At the HSE06 level, orthorhombic KSnH (Ama2) (-3% equibiaxial strain in (001)) (remark: doubtful: the cells may differ in a second way, such as a distortion that only some of them made, so their differences needn't come from the stated change; without LO-TO splitting) shows an ω_max(Γ) of 1531 cm-1.
At the HISS level, tetragonal CaPb₄S₅ (I4/m) shows a calculated bandgap energy of 1.79 eV.
At the LDA level, tetragonal B₂PSb (P-4m2) (+1.12% shear, axes [110] and [001]) shows an E(ε) − E(0) of 0.735 meV/atom and a tangential stress of 1.494 GPa.
According to HSE06, monoclinic ordered In₀.₂₅Ga₀.₅Al₀.₂₅Sb (Cm) has a calculated Eg^dir of 0.879 eV.
At the PBEsol level, tetragonal ZrCo₃Al₂ (P4/mmm) shows a formation enthalpy of -0.47 eV/atom.
At the PBEsol level, tetragonal Ta₂Pd₃Ag (P4mm) shows a mean density of states in a window of roughly ±0.2 eV centred on EF of 0.570 states/eV per atom, an orientationally averaged unscreened plasma frequency of 3.085 eV, a ħω_p,ab of 3.368 eV, a Drude ħω_p (c-axis component) of 2.424 eV, a direction-averaged resistivity scaling figure of merit (ρ0λ) of 21.09 10⁻¹⁶ Ω m² and a basal-plane ρλ of 17.12 10⁻¹⁶ Ω m².
At the HSEsol level, orthorhombic Ti₂In (Cmcm) shows a calculated bandgap energy of 0.00 eV.
Experimentally, Kr (solid, Fm-3m) at ambient pressure has a band gap of 11.61 eV. At the HSE06+D3 level, Kr (Pm-3n) (at 6 GPa) shows a calculated bandgap energy of 8.55 eV.
When LaLuO3 (Pnma) is measured, the optical gap is 5.6 eV (perovskite). According to HSE06, LaLuO3 (Pnma) has a calculated bandgap energy of 6.36 eV.
At the PBEsol level, Mg3SSeTe (Cm) shows a cell volume per atom of 27.0 Å^3/atom.
At the HSE06 level, trigonal BAl₂P₂As (P3m1) shows a calculated Eg^dir of 1.414 eV and a direction-averaged hole mass mh (harmonic mean) of 0.319 m_e.
According to PBEsol, B2 RhAl (Pm-3m) (remark: without LO-TO splitting) has an ω_max(Γ) of 289 cm-1.